Calculated properties

We ran r2SCAN on an O atom (bonded to 2 Ga and 1 Zn; to 1 In, 1 Ga and 1 Zn without the defect; 3.00 Å from the defect) at interstitial H (charge -1; as a hydroxyl; nearest metals Zn at 2.6 Å, In at 2.7 Å, In at 2.7 Å, Ga at 3.0 Å and Ga at 3.3 Å) in reduced-density amorphous InGaZnO4 (ρ = 5.24 g cm⁻³) (remark: such values missed their lab check; a learned potential made the glass; metals trap two of the electrons, and in HSE06 such forms are almost never as stable as charge +1; includes a lasting rearrangement of the glass) and found that its NQCC C_Q for ¹⁷O is 6.22 MHz and its quadrupolar asymmetry parameter η_Q is 0.64.

When an O atom (bonded to 2 In and 2 Zn; 2.98 Å from the defect) at interstitial H (charge -1; as H on metal; nearest metals In at 1.8 Å, In at 2.0 Å, In at 2.8 Å, In at 3.0 Å and In at 3.4 Å) in non-crystalline In–Ga–Zn oxide with [In]:[Ga]:[Zn] = 3:1:2 is calculated with r2SCAN (remark: such values missed their lab check; a learned potential made the glass; usually not the lowest form at this charge; includes a lasting rearrangement of the glass), the NQCC C_Q for ¹⁷O is -2.51 MHz and the quadrupolar asymmetry parameter η_Q is 0.32.